Compound, Space group, System, Functional, Remark, Result
adsorbate-free GaN(10-10), -, "etch step PF3(g) → F (on 1 Ga) + PF2 (on 1 Ga and 1 N), with the surface's Ga-N formed, and Ga-N parted (PF3 breaking its P-F bond), simulation box with 0.99 nm² in-plane area", HSE06-D3(BJ)//r2SCAN+rVV10, not checked against measurements; the adsorbed state is a chemically bound adduct; the path starts from an adduct, adsorption energy of the pre-reaction complex (negative if exothermic) -0.74 eV
2H-aluminum nitride, -, "Ti–Zr defect pair (Ti_Al–Zr_Al), energetically preferred configuration in each charge state", DD-r2SCAN, the spin is unsure; not checked against measurements, "relaxation volume of the defect with charge -1, electron chemical potential at the VBM 14.6 Å³; relaxation volume in charge state -1 with the Fermi level at the conduction band minimum 7.6 Å³; strain derivative of the defect formation energy, dE_f/dε, for biaxial tension in the (001) plane, q = -1, EF at the VBM -580 meV/%; strain sensitivity of the defect formation energy under [100] uniaxial tensile stress, signed minimum over orientations (q = -1, Fermi level at VBM) -225 meV/%; max. dE_f/dε over orientations (uniaxial stress ∥ [100], tensile ε > 0, q = -1, EF = E_VBM) -197 meV/%"
zinc-blende AlAs, F-43m, "O on As's site, net spin 0 μB at charge +1 and 1 μB at charge 0", HSE06, such energies were too low in their lab check, "Eem for electron capture at q = +1 (vertical, if radiative) 0.30 eV; E_abs for electron photoemission to the conduction band from q = 0 (vertical) 1.20 eV; vertical emission energy for radiative hole capture at charge state 0 0.88 eV; vertical optical transition energy for hole ionization at q = +1 1.79 eV"
θ-alumina, C2/m, "Hf–vacancy defect pair (Hf_Al–V_Al), charge +1, spin 3/2, on the Al site with 4 O at a mean 1.77 Å and the Al site with 4 O at a mean 1.77 Å, about Cs symmetry, nucleus: Al with 4 O at 1.74 to 1.80 Å, 1.8 Å from the atom with the most spin, mean of 2 alike", r2SCAN on HSE06 geometries, the ground state is unsure; the isotropic part lacks core polarization, isotropic ²⁷Al HFCC -9.09 MHz; b(²⁷Al) = (A∥ − A_iso)/2 0.36 MHz
Co diffusion along the Σ19 (331)[1-10] symmetric tilt grain boundary in fcc Cu, -, -, r²SCAN, this method missed its lab check, Em(Co_Cu–V_Cu) along [1-10] 0.37 eV; Em(Co_Cu–V_Cu) along [11-6] 0.47 eV; migration energy of the Co interstitial or interstitialcy along [1-10] 0.49 eV; migration energy of the Co interstitial or interstitialcy along [11-6] 0.65 eV
3C-silicon carbide, -, "Pd_i diffusion, path: the lowest for long-range travel, charge +1", PBEsol, not checked against measurements, "E_mig 1.46 eV; volume of migration, defined as +∂Em/∂p 0.0 Å³; strain derivative of the migration barrier for biaxial strain in the (001) plane (tensile positive), minimum over orientations -43 meV/%; rate of change of the diffusion barrier with equibiaxial tensile strain in the (001) plane, highest value over orientations 81 meV/%; lower limit over orientations of the slope of hopping barrier versus tensile strain, uniaxial loading along [110] -90 meV/%; max. dE_m/dε over orientations (uniaxial stress ∥ [110], tensile ε > 0) 74 meV/%"
"TS2 (Si–O hydrolysis assisted by NH3, SiO2 model cluster Si(OSiH3)(OH)F-OSiH3, aqueous phase)", -, "3 further explicit waters, etchant at 1 mol/L, associative path; at this point: Si-O breaks", B3LYP-D4/C-PCM, -, distance between the central Si and the leaving O 2.346 Å; imaginary-mode frequency νi (magnitude) 189 1/cm
individual platinum atom adsorbed on the (111) surface of iridium under an equibiaxial compressive strain of 3%, -, -, transition-state theory on r2SCAN+rVV10, not checked against measurements, jump rate per path along the easiest diffusion direction at 25 °C 2.5e+07 s⁻¹; jump rate per path along the easiest diffusion direction at 100 °C 2.3e+08 s⁻¹; jump rate per path along the easiest diffusion direction at 250 °C 3e+09 s⁻¹; jump rate per path along the easiest diffusion direction at 400 °C 1.2e+10 s⁻¹